| formula | symmetry | case | theory | remark | result | observed |
|---|---|---|---|---|---|---|
| In₄NSb₃ | Pmm2 | - | r2SCAN | - | density 5.979 g/cm³; mean distance to the nearest neighbour 2.506 Å; lattice constant a 4.337 Å; lattice constant b 8.860 Å; lattice constant c 6.060 Å; mean distance from the Sb site to its 4 nearest neighbours 2.820 Å | - |
| trimanganese silicide | Pm3̄n | - | r2SCAN | doubtful: the run may have ended in a false, metastable or unconverged electronic or spin state | density 7.065 g/cm³; mean distance to the nearest neighbour 2.313 Å; lattice constant a 4.493 Å; mean distance from the Mn site to its 14 nearest neighbours 2.611 Å | Mn3Si (low temperature form, Fm-3m): density 6.71 g/cm³ (pycnometry) |
| sodium peroxide | P6₃/mmc | - | PBEsol | - | density 2.610 g/cm³; mean distance to the nearest neighbour 1.970 Å; lattice constant a 3.705 Å; lattice constant c 8.345 Å; mean distance from the Na site to its 6 nearest neighbours 2.392 Å | NaO (P-62m): density 2.61 g/cm³ |
| Sn₂Cd₂MgSe₅ | R3̄m | R3̄m ordering, 20% unlike pairs | r2SCAN | - | density 6.037 g/cm³; mean distance to the nearest neighbour 2.871 Å; lattice constant a 4.086 Å; lattice constant c 100.6 Å | - |
| SnCuPd₂ | Fm3̄m | - | r2SCAN | - | density 10.62 g/cm³; mean distance to the nearest neighbour 2.717 Å; lattice constant a 6.275 Å; mean distance from the Pd site to its 8 nearest neighbours 2.717 Å | SnCuPd2 (cabriite): density 10.7 g/cm³ |
| HfInSn | Cmcm | - | r2SCAN | - | density 10.26 g/cm³; mean distance to the nearest neighbour 2.954 Å; lattice constant a 4.150 Å; lattice constant b 15.38 Å; lattice constant c 4.176 Å; mean distance from the Hf site to its 12 nearest neighbours 3.181 Å | - |
| GaAlIn₂S₄ | P1 | - | r2SCAN | - | density 3.813 g/cm³; mean distance to the nearest neighbour 2.436 Å; lattice constant a 8.088 Å; lattice constant b 8.269 Å; lattice constant c 10.53 Å | - |
| alpha-cesium lead iodide | Pm3̄m | - | r2SCAN | - | density 4.679 g/cm³; mean distance to the nearest neighbour 3.437 Å; lattice constant a 6.348 Å; mean distance from the I site to its 2 nearest neighbours 3.174 Å | a = 6.289 Å (cubic perovskite) |